Zn2GaO2N (Cmc2_1, No. 36) | DFT-r2SCAN | lattice thermal conductivity along a at 300 K by the Boltzmann equation in r2SCAN: 33.18 W/(m K) | lattice thermal conductivity along b at 300 K by the Boltzmann equation in r2SCAN: 37.37 W/(m K) | lattice thermal conductivity along c at 300 K by the Boltzmann equation in r2SCAN: 40.19 W/(m K) | free path beyond which half of the heat is carried at 300 K by the Boltzmann equation in r2SCAN: 208.5 nm | mean lattice thermal conductivity with one isotope of each element at 300 K by the Boltzmann equation in r2SCAN: 39.02 W/(m K) | share of the heat-carrying phonons' scattering that is by four-phonon collisions at 300 K by the Boltzmann equation in r2SCAN: 7.4 %
YSbSe3 (100) surface (Pnma, No. 62) | DFT-r2SCAN | surface energy: 0.21 J/m²
Nb4C3N (Pm-3m, No. 221) | anisotropic Eliashberg theory in PBEsol | superconducting temperature by anisotropic Eliashberg theory: 20.0 K
Al5Nb3O12 (Cmcm, No. 63) | r2SCAN+rVV10 | formation energy: -2.99 eV per atom
CsSrSbO3 (P2_13, No. 198) | DFT-r2SCAN | volume: 24.0 Å³ per atom
Rb3Ge2Br7 (P21/c) | r2SCAN+rVV10 | shear modulus: 8 GPa | Young's modulus: 20 GPa
Sr7LaTa6V2O24 (R32, No. 155) | DFT-r2SCAN | computed band gap: 0.00 eV
PdPt2P6 (Pbca, No. 61) | r2SCAN+rVV10 | formation energy: -0.68 eV per atom
Mo2IrB6 (Cmcm, No. 63) | DFT-r2SCAN | bulk modulus: 307 GPa
Mg3WON3 (Pm-3m, No. 221) | DFT-r2SCAN | density: 6.88 g/cm³ | energy above competing phases: 159 meV/atom | cohesive energy: 5.18 eV/atom | states at Fermi level: 0.13 per eV per atom
LaSeS (Pnma), (201) surface | DFT-r2SCAN | ionization potential: 4.22 eV
Na2TaN2 (R-3m, No. 166) | r2SCAN+rVV10, for the best-conducting or the mean polarisation | energy of the lowest plasmon for the best-conducting or the mean polarisation: 1.61 eV